formula	case	theory	lowest unoccupied level of the slab (after the step, with any gaseous product gone, relative to vacuum) [eV]
α-cristobalite SiO2(101) surface with 4.9 single silanol groups/nm²	reaction O-Zr(NMe2)2(OH)* + H2O → O-Zr(NMe2)(OH)2* + HNMe2 (co-reactant's ligand exchange; following O-H* + Zr(NMe2)4 → O-Zr(NMe2)3* + HNMe2 and then O-Zr(NMe2)3* + H2O → O-Zr(NMe2)2(OH)* + HNMe2; the grafted Zr is bonded to one O and one OH of the surface), 1.63 nm² cell	HSE06-D3(BJ)//r²SCAN+rVV10	-1.16